r2SCAN meta-GGA predicts that NaPSe$_2$ (C2/m, monoclinic) has a lattice parameter a of 8.526 Å, a b-axis length of 8.364 Å and a unit-cell parameter c of 5.998 Å.

PET-OMat-S (machine-learned potential) gives HfTaN2 (P-6m2) a V/N of 11 A^3/atom.

r2SCAN meta-GGA gives a neutral Te monovacancy ($\mathrm{V_{Te}}$) in AgSbTe$_2$ (R$\bar{3}$m, rhombohedral) (28-atom supercell) a near-Fermi-level density of states (DOS, window half-width ≈ 0.4 eV) of 0.230 states/eV per atom.

DFT-LDA predicts that Tl replacing Pb ($\mathrm{Tl_{Pb}}$) (site 3 of 3) in MgPb$_3$O$_4$ (P4mm, tetragonal) (on 1 of 12 sublattice sites) (remark: doubtful: it includes the strain energy of another functional's geometry) has a substitutional energy of 1.5 eV.

DFT (PBEsol) predicts that Mg2SSe (P-4m2) has a lattice parameter a of 4.098 Å, a unit-cell parameter c of 5.783 Å, a D$_{calc}$ of 2.729 g/cm3, an average nearest-neighbor distance of 2.487 Å and a mean Mg–neighbor distance (4 nearest neighbors) of 2.509 Å.

DFT (PBEsol) predicts that NbP (I4$_1$md, tetragonal) (remark: doubtful: it includes the strain energy of another functional's geometry) has a formation energy of -1.1 eV/atom.

DFT (PBE) predicts that D022 NbPd$_3$(100) (I4/mmm, tetragonal) (thickness t = 3.9 Å) has a near-Fermi-level density of states (DOS, window half-width ≈ 0.2 eV) of 1.208 states/eV per atom.

DFT-LDA gives half-Heusler TiPtGe(110) (thickness t = 6.3 Å) (remark: doubtful: it includes the strain energy of another functional's geometry) a surface formation energy of 2.3 J/m2.

r²SCAN+D3(BJ) predicts that Pt$_3$TeSe$_5$ (P3m1, trigonal) has a near-Fermi-level density of states (DOS, window half-width ≈ 0.4 eV) of 0.269 states/eV per atom.

DFT (PBE) gives CaCu5-type GdCo$_5$ a total magnetic moment per atom of 2.4 μB/atom. In experiments on it, the saturation moment per atom is 0.217 μB (CaCu5 type, 1.4 K).

DFT (PBE) gives Ti$_2$SiGe (Pmmm, orthorhombic) a near-Fermi-level density of states (DOS, window half-width ≈ 0.4 eV) of 0.617 states/eV per atom.

DFT-LDA predicts that a neutral Mo interstitial in 2H-MoS2 (P63/mmc) (24-atom cell) (remark: doubtful) has a net spin magnetic moment per cell of 0.000 μB.

r2SCAN meta-GGA gives InGa$_2$Sb$_3$(100) (I$\bar{4}$m2, tetragonal) (thickness t = 6.6 Å) an average nearest-neighbor distance of 2.697 Å, a height difference between the highest and lowest nuclei in the film of 5.092 Å and a separation of the closest pair of atoms of 2.656 Å.

WC predicts that GaAlAs$_2$(11$\bar{2}$0) (P3m1, trigonal) (thickness t = 10.0 Å) (remark: doubtful: it includes the strain energy of another functional's geometry) has a surface formation energy of 0.7 J/m2.

DFT (PBEsol) gives the (10-11) surface of Sn4As3 (R-3m) (7.0 Å film) an average nearest-neighbor distance of 2.741 Å, a height difference between the highest and lowest nuclei in the film of 5.936 Å and a separation of the closest pair of atoms of 2.683 Å.

r2SCAN meta-GGA predicts that a neutral Ge monovacancy ($\mathrm{V_{Ge}}$) in GeSi$_2$O$_6$ (C2, monoclinic) (supercell size: 36 atoms, reference: pure elements) has a ΔE$_f$ of 13.1 eV.

DFT (PBEsol) predicts that a neutral Pt vacancy in Ru3Pt (Pm-3m) (32-atom cell) has a near-Fermi-level density of states (DOS, window half-width ≈ 0.4 eV) of 1.142 states/eV per atom.

HSE06@PBE predicts that rh-In$_2$O$_3$(0001) (thickness t = 7.4 Å) has an ionisation energy of 7.8 eV. In the lab, In2O3 (Ia-3) shows an ionisation energy of 8.15 eV.

DFT-LDA gives the (100) surface of beta-Ga2O3 (C2/m) (12.1 Å film) a calculated energy band gap of 1.8 eV. In experiments on bulk Ga2O3 (β, C2/m), the optical gap is 4.7 eV (single crystal, (100) face, UV transmission).

PET-OMAD-S (machine-learned potential) gives KSn2AsBr2 (P-6m2, hexagonal) a G$_{Hill}$ of 10.68 GPa, a Hill-averaged Young's modulus of 28.73 GPa, a single-crystal elastic constant C11 of 36.62 GPa, a single-crystal elastic constant C12 of 24.18 GPa, a single-crystal elastic constant C13 of 25.35 GPa and a single-crystal elastic constant C33 of 63.00 GPa.

DFT (PBE) predicts that a neutral Li monovacancy ($\mathrm{V_{Li}}$) (next to 8 Li) in Li$_3$As (Fm$\bar{3}$m, cubic) (supercell of 64 atoms, under lithium-rich conditions) has a ΔE$_f$ of 0.7 eV.

DFT (PBE) predicts that TaTiAl$_8$(110) (P2/m, monoclinic) (thickness t = 5.1 Å) has a workfunction of 4.3 eV.

PET-MAD-S 1.6 (machine-learned potential) predicts that InAlN$_2$(11$\bar{2}$0) (P3m1, trigonal) (thickness t = 6.7 Å) has a surface formation energy of 1.6 J/m2.

Stillinger-Weber (force field) predicts that Cd3SSeTe (Imm2, orthorhombic) has a V/N of 29 A^3/atom.